First-principles data

[r2SCAN+U] monoclinic W₂La₂O₉ in P2₁/c, no. 14: density = 7.57 g/cm³, energy above competing phases = -31 meV/atom
[HSE06+D3] orthorhombic Ho₂S₃ in Pnma, no. 62: density = 7.02 g/cm³, energy above competing phases = -63 meV/atom; vs experiment: Ho2S3 (monoclinic, P21/m): density 5.92 g/cm³
[r2SCAN meta-GGA] Sr2NiSi in R3m: density = 3.57 g/cm³, energy above competing phases = 50 meV/atom, cohesive energy = 3.60 eV/atom, states at Fermi level = 0.94 per eV per atom
[vdW-DF3-opt2] Ta2Te3 in C2/m: density = 9.49 g/cm³, energy above competing phases = -9 meV/atom, states at Fermi level = 0.47 per eV per atom
[r2SCAN meta-GGA] monoclinic SnPd₃Mg in C2/c, no. 15: density = 9.43 g/cm³, energy above competing phases = 33 meV/atom, cohesive energy = 4.05 eV/atom, states at Fermi level = 0.31 per eV per atom
[r2SCAN+rVV10] Er2FeGe4 in Amm2: density = 8.57 g/cm³, energy above competing phases = 33 meV/atom, states at Fermi level = 0.39 per eV per atom
[r2SCAN+rVV10] rhombohedral GaZnPS in R3m, no. 160: density = 4.16 g/cm³, energy above competing phases = 25 meV/atom, cohesive energy = 3.55 eV/atom
[r2SCAN meta-GGA] triclinic AlKSi₃O₈ in P1̄, no. 2: density = 2.54 g/cm³, energy above competing phases = -18 meV/atom, cohesive energy = 6.21 eV/atom; vs experiment: density 2.56 g/cm³ (microcline, amazonite), cohesive energy 5.8108 eV per atom (microcline, atomization enthalpy at 298 K, thermochemical enthalpies)
[r2SCAN+D4] orthorhombic GeTe in Pnma, no. 62: density = 5.79 g/cm³, energy above competing phases = 47 meV/atom; vs experiment: GeTe (R3m): density 6.2 g/cm³ (approximate)
[r2SCAN+U] monoclinic Mo₂Sr₃O₇ in C2/c, no. 15: density = 5.68 g/cm³, energy above competing phases = -3 meV/atom
[r2SCAN meta-GGA] orthorhombic Pd₄Hf₃Ge₄ in Immm, no. 71: density = 11.27 g/cm³, energy above competing phases = 87 meV/atom, cohesive energy = 5.33 eV/atom, states at Fermi level = 0.24 per eV per atom
[r2SCAN+rVV10] tetragonal AlFeMn in P4/nmm, no. 129: density = 5.76 g/cm³, energy above competing phases = 48 meV/atom, cohesive energy = 4.23 eV/atom, states at Fermi level = 0.55 per eV per atom
[r2SCAN meta-GGA] Ag2GeSeS2 in Cc: density = 5.16 g/cm³, energy above competing phases = 21 meV/atom, cohesive energy = 3.28 eV/atom
[r2SCAN+rVV10] LaSc3S6 in P21/m: density = 3.69 g/cm³, energy above competing phases = 25 meV/atom, cohesive energy = 5.81 eV/atom
[r2SCAN meta-GGA] rhombohedral Ga₃NiHf₂ in R3̄m, no. 166: density = 11.00 g/cm³, energy above competing phases = 68 meV/atom, cohesive energy = 4.84 eV/atom, states at Fermi level = 0.28 per eV per atom
[r2SCAN meta-GGA] Y3Bi2Te in I4/mmm: density = 7.29 g/cm³, energy above competing phases = 6 meV/atom, cohesive energy = 4.48 eV/atom, states at Fermi level = 0.30 per eV per atom